DFT results

amorphous Te64Ge22In14 / r²SCAN with HSE06's shift (remark: a learned potential made the glass; this method failed a lab check: Tauc gap, between like materials) / calculated Tauc gap: 0.651 eV
amorphous Hf87Mg13 oxynitride with 26% N / r²SCAN with HSE06's shift (remark: a learned potential made the glass) / calculated Tauc gap: 3.75 eV / refractive index at 633 nm: 2.264
amorphous Nb2O5-Ta2O5-ZrO2 (molar ratio 43.1:29.3:27.6) / r²SCAN with HSE06's shift (remark: a learned potential made the glass) / calculated Tauc gap: 4.19 eV / refractive index at 633 nm: 2.170
amorphous ZrO2-Al2O3-Nb2O5-Ta2O5 (molar ratio 75:11.2:8.1:5.6) / r²SCAN with HSE06's shift (remark: a learned potential made the glass) / calculated Tauc gap: 4.53 eV / refractive index at 633 nm: 2.135
amorphous Al2O3-Nb2O5-TiO2 (molar ratio 43.5:30.4:26.1) / r²SCAN with HSE06's shift (remark: a learned potential made the glass) / calculated Tauc gap: 4.24 eV / refractive index at 633 nm: 2.014
amorphous SiO2-GeO2-TiO2 (molar ratio 55:40:5) / r²SCAN with HSE06's shift (remark: a learned potential made the glass) / calculated Tauc gap: 5.09 eV / refractive index at 633 nm: 1.576
amorphous Ge50Te36In14 / r²SCAN with HSE06's shift (remark: a learned potential made the glass; this method failed a lab check: Tauc gap, between like materials) / calculated Tauc gap: 0.284 eV
amorphous SiO2-SrO-Al2O3 (molar ratio 42.5:42.5:14.9) / r²SCAN with HSE06's shift (remark: a learned potential made the glass) / calculated Tauc gap: 5.91 eV / refractive index at 633 nm: 1.621
amorphous Se48Sb40Te12 / r²SCAN with HSE06's shift (remark: a learned potential made the glass; this method failed a lab check: Tauc gap, between like materials) / calculated Tauc gap: 1.15 eV
amorphous Ti55Ta30Cu15 / r2SCAN (remark: a learned potential made the glass) / density: 8.922 g/cm³ / mean coordination: 12.4 / mean bond length: 2.875 Å / formation energy: 0.115 eV/atom
amorphous Ta2O5-SiO2 (molar ratio 78.6:21.4) / r2SCAN (remark: a learned potential made the glass) / static dielectric constant: 16.2
amorphous Si71Al21Y8 oxide / r2SCAN (remark: a learned potential made the glass) / formation energy: -3.002 eV/atom
amorphous Fe69B31 / r2SCAN (remark: a learned potential made the glass) / density: 7.117 g/cm³ / mean coordination: 11.8 / mean bond length: 2.399 Å / formation energy: -0.0218 eV/atom
amorphous Zn68In24Ge8 oxide / r²SCAN with HSE06's shift (remark: a learned potential made the glass) / refractive index at 633 nm: 2.076
amorphous Hf32La30Zr28Nb10 oxide / r²SCAN+rVV10 (remark: a learned potential made the glass) / density: 6.851 g/cm³ / Young's modulus: 109 GPa / mean coordination of the cations: 6.58 / mean bond length: 2.239 Å / formation energy: -3.64 eV/atom
amorphous HfO2-TiO2-ZrO2 (molar ratio 73:15:12) / r²SCAN with HSE06's shift (remark: a learned potential made the glass) / calculated Tauc gap: 4.40 eV / refractive index at 633 nm: 2.156
amorphous SiO2-MgO (molar ratio 57:43) / r²SCAN+rVV10 (remark: a learned potential made the glass) / density: 2.671 g/cm³ / Young's modulus: 90.1 GPa / mean coordination of the cations: 4.32 / mean bond length: 1.814 Å / formation energy: -2.98 eV/atom
amorphous Ta2O5-Y2O3-HfO2-Al2O3 (molar ratio 52.7:22.7:18.2:6.4) / r²SCAN with HSE06's shift (remark: a learned potential made the glass) / calculated Tauc gap: 4.90 eV / refractive index at 633 nm: 2.052
amorphous Hf93Si7 oxide / r²SCAN with HSE06's shift (remark: a learned potential made the glass) / calculated Tauc gap: 5.53 eV / refractive index at 633 nm: 2.045
amorphous In2O3-doped SnO2 (24.2 mol% In2O3) / r2SCAN (remark: a learned potential made the glass) / static dielectric constant: 17.0
amorphous PbO-La2O3-TeO2 (molar ratio 25.9:3.6:70.5) / r2SCAN (remark: a learned potential made the glass) / static dielectric constant: 21.2
amorphous HfO2-doped TiO2 (12 mol% HfO2) / r2SCAN (remark: a learned potential made the glass) / static dielectric constant: 29.1
amorphous Ta74Ti26 oxide / r²SCAN with HSE06's shift (remark: a learned potential made the glass) / calculated Tauc gap: 4.41 eV / refractive index at 633 nm: 2.167
amorphous Sn57Si30Ga8Zn5 oxide / r2SCAN (remark: a learned potential made the glass) / static dielectric constant: 10.4
amorphous Co70Si13B12P5 / r2SCAN (remark: a learned potential made the glass) / density: 7.742 g/cm³ / mean coordination: 11.9 / mean bond length: 2.430 Å / formation energy: -0.0955 eV/atom
amorphous SiO2-doped SnO2 (20 mol% SiO2) / r2SCAN (remark: a learned potential made the glass) / static dielectric constant: 12.3
amorphous B65Al18Zr17 oxide / r²SCAN with HSE06's shift (remark: a learned potential made the glass) / calculated Tauc gap: 5.86 eV / refractive index at 633 nm: 1.668
amorphous Nb2O5-BaO (molar ratio 55:45) / r²SCAN with HSE06's shift (remark: a learned potential made the glass) / calculated Tauc gap: 4.50 eV / refractive index at 633 nm: 2.003
amorphous Si45Se33Ge22 / r²SCAN with HSE06's shift (remark: a learned potential made the glass) / refractive index at 1550 nm: 3.337
amorphous In65Ga35 oxide / r²SCAN with HSE06's shift (remark: a learned potential made the glass) / refractive index at 633 nm: 2.060
amorphous Ge34Se28Te28As10 / r²SCAN with HSE06's shift (remark: a learned potential made the glass; this method failed a lab check: Tauc gap, between like materials) / calculated Tauc gap: 0.792 eV
amorphous Si0.89B0.11O0.87N0.71 / r2SCAN (remark: a learned potential made the glass) / static dielectric constant: 5.95